First-principles data

At the PBE0-D3(BJ)/SMD//B3LYP-D4 level, the aqueous reaction Si(OH)(CH3)(SiH3)2 + H2O → Si(OH)2(CH3)(SiH3) + SiH4 (undissociated molecules at 1 mol/L in pure water, no explicit solvent) (remark: checked against only a few measurements) shows a Gibbs free energy of reaction at 25 °C of -94.6 kJ/mol.
At the r2SCAN-D4/SMD//B3LYP-D4 level, the reaction HF + Si(OH)3(SnH3) → SiF(OH)3 + SnH4 in aqueous solution (in pure water, 1 M undissociated molecules, continuum solvation only) (remark: checked against only a few measurements; the continuum hydrates HF too weakly) shows a Gibbs free energy of reaction at 25 °C of -141.4 kJ/mol.
At the PBE0-D3(BJ)/SMD//B3LYP-D4 level, HCl(aq) + Ga(OH)2(OGa(OH)2(H2O))(H2O)(aq) → GaCl(OH)2(H2O)(aq) + Ga(OH)3(H2O)(aq) (in pure water, 1 M undissociated molecules, continuum solvation only) (remark: checked against only a few measurements) shows a Gibbs free energy of reaction at 25 °C of -25.4 kJ/mol.
According to PBE0-D3(BJ)/SMD//B3LYP-D4, the reaction H2O + Si(OH)3(NHSiH3) → SiH3(NH2) + Si(OH)4 in aqueous solution (in pure water, 1 M undissociated molecules, continuum solvation only) (remark: checked against only a few measurements) has a Gibbs free energy of reaction at 25 °C of -35.2 kJ/mol.
At the LC-ωPBE-D3(BJ)/SMD//B3LYP-D4 level, the aqueous reaction Si(OH)3(C≡CH) + H2O → C2H2 + Si(OH)4 (in pure water, 1 M undissociated molecules, continuum solvation only) (remark: checked against only a few measurements) shows a Gibbs free energy of reaction at 25 °C of -66.7 kJ/mol.
At the DLPNO-CCSD(T)/CBS//B3LYP-D4 plus ωB97M-V/SMD solvation level, the aqueous reaction H2O2 + GeH2F(GeH3) → H2O + GeH2F(OGeH3) (undissociated molecules at 1 mol/L in pure water, no explicit solvent) (remark: checked against only a few measurements) shows a Gibbs free energy of reaction at 25 °C of -374.8 kJ/mol.
According to ωB97M-V/SMD//B3LYP-D4, the reaction H2O2 + InCl2(SbH2)(H2O) → H2O + InCl2(OSbH2)(H2O) in aqueous solution (in pure water, 1 M undissociated molecules, continuum solvation only) (remark: checked against only a few measurements) has a Gibbs free energy of reaction at 25 °C of -281.0 kJ/mol and an E_el(products) − E_el(reactants) of -290.7 kJ/mol.
At the LC-ωPBE-D3(BJ)/SMD//B3LYP-D4 level, the reaction HF + Si(GeH3)3(SiH2OH) → SiH2F(OH) + SiH(GeH3)3 in aqueous solution (in pure water, 1 M undissociated molecules, continuum solvation only) (remark: checked against only a few measurements; the continuum hydrates HF too weakly) shows a Gibbs free energy of reaction at 25 °C of -120.0 kJ/mol.
According to LC-ωPBE-D3(BJ)/SMD//B3LYP-D4, the aqueous reaction H2O + Si(OH)2(GeH3)2 → Si(OH)3(GeH3) + GeH4 (undissociated molecules at 1 mol/L in pure water, no explicit solvent) (remark: checked against only a few measurements) has a Gibbs free energy of reaction at 25 °C of -100.9 kJ/mol.
According to DLPNO-CCSD(T)/CBS//B3LYP-D4 plus ωB97M-V/SMD solvation, the reaction HOCl + Si(OH)(SiH3)3 → HCl + Si(OH)(SiH3)2(OSiH3) in aqueous solution (in pure water, 1 M undissociated molecules, continuum solvation only) (remark: checked against only a few measurements) has a Gibbs free energy of reaction at 25 °C of -435.2 kJ/mol.
According to PBE0-D3(BJ)/SMD//B3LYP-D4, the aqueous reaction HCl + Ti(OH)3(NH2) → NH3 + TiCl(OH)3 (undissociated molecules at 1 mol/L in pure water, no explicit solvent) (remark: checked against only a few measurements) has a Gibbs free energy of reaction at 25 °C of -52.9 kJ/mol.
At the ωB97M-V/SMD//B3LYP-D4 level, the reaction HCl + GeH3(OH) → H2O + GeH3Cl in aqueous solution (in pure water, 1 M undissociated molecules, continuum solvation only) (remark: checked against only a few measurements) shows a Gibbs free energy of reaction at 25 °C of -49.6 kJ/mol and an E_el(products) − E_el(reactants) of -64.1 kJ/mol.
According to ωB97M-V/SMD//B3LYP-D4, the reaction Si(OH)2(NH2)(OSiH3) + H2O → Si(OH)3(NH2) + SiH3(OH) in aqueous solution (in pure water, 1 M undissociated molecules, continuum solvation only) (remark: checked against only a few measurements) has a Gibbs free energy of reaction at 25 °C of 5.2 kJ/mol and an E_el(products) − E_el(reactants) of 19.2 kJ/mol.
At the PBE0-D3(BJ)/SMD//B3LYP-D4 level, the reaction CH3C(O)OOH + SiH2(OH)(SiH2SiH3) → CH3COOH + SiH2(OH)(OSiH2SiH3) in aqueous solution (in pure water, 1 M undissociated molecules, continuum solvation only) (remark: checked against only a few measurements) shows a Gibbs free energy of reaction at 25 °C of -497.2 kJ/mol.
At the LC-ωPBE-D3(BJ)/SMD//B3LYP-D4 level, the aqueous reaction HCl + Ga(OH)2(AsH2)(H2O) → AsH3 + GaCl(OH)2(H2O) (undissociated molecules at 1 mol/L in pure water, no explicit solvent) (remark: checked against only a few measurements) shows a Gibbs free energy of reaction at 25 °C of -67.1 kJ/mol.
According to PBE0-D3(BJ)/SMD//B3LYP-D4, the reaction in water with reactants CH3COOH and Si(OH)3(NHSiH3) and products Si(OH)3(OC(O)(CH3)) and SiH3(NH2) (in pure water, 1 M undissociated molecules, continuum solvation only) (remark: checked against only a few measurements) has a Gibbs free energy of reaction at 25 °C of -10.3 kJ/mol.
At the LC-ωPBE-D3(BJ)/SMD//B3LYP-D4 level, the aqueous reaction HF + H8O13Si8 (SMILES O[Si]12O[SiH]3O[SiH]4O[SiH]5O[SiH](O3)O[SiH](O[SiH](O5)O[SiH](O4)O1)O2) → H7FO12Si8 (SMILES F[Si]12O[SiH]3O[SiH]4O[SiH]5O[SiH](O3)O[SiH](O[SiH](O5)O[SiH](O4)O1)O2) + H2O (undissociated molecules at 1 mol/L in pure water, no explicit solvent) (remark: checked against only a few measurements; the continuum hydrates HF too weakly) shows a Gibbs free energy of reaction at 25 °C of -26.3 kJ/mol.
At the ωB97M-V/C-PCM//B3LYP-D4 level, the reaction CH3C(O)OOH + Ge(OH)2(SiH3)2 → CH3COOH + Ge(OH)2(SiH3)(OSiH3) in aqueous solution (in pure water, 1 M undissociated molecules, continuum solvation only) (remark: checked against only a few measurements) shows a Gibbs free energy of reaction at 25 °C of -458.5 kJ/mol.
At the LC-ωPBE-D3(BJ)/SMD//B3LYP-D4 level, the reaction HF + Si(NH2)3(OSiF3) → SiF4 + Si(OH)(NH2)3 in aqueous solution (in pure water, 1 M undissociated molecules, continuum solvation only) (remark: checked against only a few measurements; the continuum hydrates HF too weakly) shows a Gibbs free energy of reaction at 25 °C of 2.9 kJ/mol.
At the PBE0-D3(BJ)/SMD//B3LYP-D4 level, the Sn(OH)3(OGa(OH)2(H2O)) → P(O)(OH)2(OGa(OH)2(H2O)) step in water (consuming H3PO4 and releasing Sn(OH)4) (in pure water, 1 M undissociated molecules, continuum solvation only) (remark: checked against only a few measurements) shows a Gibbs free energy of reaction at 25 °C of -38.3 kJ/mol.
According to DLPNO-CCSD(T)/CBS//B3LYP-D4 plus ωB97M-V/SMD solvation, the aqueous reaction HF + InCl2(NH2)(H2O) → NH3 + InFCl2(H2O) (undissociated molecules at 1 mol/L in pure water, no explicit solvent) (remark: checked against only a few measurements; the continuum hydrates HF too weakly) has a Gibbs free energy of reaction at 25 °C of 10.8 kJ/mol.
According to LC-ωPBE-D3(BJ)/SMD//B3LYP-D4, the aqueous reaction HOOCCOOH + Sn(OH)3(OIn(OH)2(H2O)) → Sn(OH)3(OC(O)(C(O)(OH))) + In(OH)3(H2O) (in pure water, 1 M undissociated molecules, continuum solvation only) (remark: checked against only a few measurements) has a Gibbs free energy of reaction at 25 °C of -2.4 kJ/mol.
At the r2SCAN-D4/SMD//B3LYP-D4 level, the reaction H2O + SiH(GeH3)(SiH3)2 → SiH(OH)(GeH3)(SiH3) + SiH4 in aqueous solution (in pure water, 1 M undissociated molecules, continuum solvation only) (remark: checked against only a few measurements) shows a Gibbs free energy of reaction at 25 °C of -54.3 kJ/mol.
At the LC-ωPBE-D3(BJ)/SMD//B3LYP-D4 level, the reaction of Si(NH2)3(NHSiH3) with H3PO4 in aqueous solution to form SiH3(NH2) and Si(NH2)3(OP(O)(OH)2) (in pure water, 1 M undissociated molecules, continuum solvation only) (remark: checked against only a few measurements) shows a Gibbs free energy of reaction at 25 °C of -78.6 kJ/mol.
At the ωB97M-V/C-PCM//B3LYP-D4 level, H3PO4 + Zr(OH)3(NHZr(OH)3) → Zr(OH)3(OP(O)(OH)2) + Zr(OH)3(NH2) (aqueous phase) (in pure water, 1 M undissociated molecules, continuum solvation only) (remark: checked against only a few measurements) shows a Gibbs free energy of reaction at 25 °C of -92.6 kJ/mol.
According to ωB97M-V/C-PCM//B3LYP-D4, the aqueous reaction NH3 + Si2H6 → SiH3(NH2) + SiH4 (undissociated molecules at 1 mol/L in pure water, no explicit solvent) (remark: checked against only a few measurements) has a Gibbs free energy of reaction at 25 °C of -42.9 kJ/mol.
At the DLPNO-CCSD(T)/CBS//B3LYP-D4 plus ωB97M-V/SMD solvation level, the aqueous reaction H2O2 + Si(OH)3(AsH2) → H2O + Si(OH)3(OAsH2) (undissociated molecules at 1 mol/L in pure water, no explicit solvent) (remark: checked against only a few measurements) shows a Gibbs free energy of reaction at 25 °C of -403.2 kJ/mol.
According to ωB97M-V/SMD//B3LYP-D4, the aqueous reaction CH3C(O)OOH + SiH(GeH3)3 → CH3COOH + SiH(GeH3)2(OGeH3) (undissociated molecules at 1 mol/L in pure water, no explicit solvent) (remark: checked against only a few measurements) has a Gibbs free energy of reaction at 25 °C of -411.5 kJ/mol and an E_el(products) − E_el(reactants) of -416.3 kJ/mol.
At the LC-ωPBE-D3(BJ)/SMD//B3LYP-D4 level, the reaction HF + SiF3(SiH2OH) → SiHF3 + SiH2F(OH) in aqueous solution (in pure water, 1 M undissociated molecules, continuum solvation only) (remark: checked against only a few measurements; the continuum hydrates HF too weakly) shows a Gibbs free energy of reaction at 25 °C of -147.8 kJ/mol.
According to LC-ωPBE-D3(BJ)/SMD//B3LYP-D4, the reaction Si(OH)(NH2)3 + H2O → NH3 + Si(OH)2(NH2)2 in aqueous solution (in pure water, 1 M undissociated molecules, continuum solvation only) (remark: checked against only a few measurements) has a Gibbs free energy of reaction at 25 °C of -48.1 kJ/mol.
At the LC-ωPBE-D3(BJ)/SMD//B3LYP-D4 level, the reaction Si(NH2)2(NHSiH3)2 + H2O → NH3 + Si(OH)(NH2)(NHSiH3)2 in aqueous solution (in pure water, 1 M undissociated molecules, continuum solvation only) (remark: checked against only a few measurements) shows a Gibbs free energy of reaction at 25 °C of -47.0 kJ/mol.
According to ωB97M-V/SMD//B3LYP-D4, the aqueous reaction HF + H16Si10 (SMILES [SiH2]1[SiH]2[SiH2][SiH]3[SiH2][SiH]1[SiH2][SiH]([SiH2]2)[SiH2]3) → H15FSi10 (SMILES F[Si]12[SiH2][SiH]3[SiH2][SiH]([SiH2][SiH]([SiH2]3)[SiH2]1)[SiH2]2) + H2 (in pure water, 1 M undissociated molecules, continuum solvation only) (remark: checked against only a few measurements; the continuum hydrates HF too weakly) has a Gibbs free energy of reaction at 25 °C of -69.2 kJ/mol and an E_el(products) − E_el(reactants) of -64.9 kJ/mol.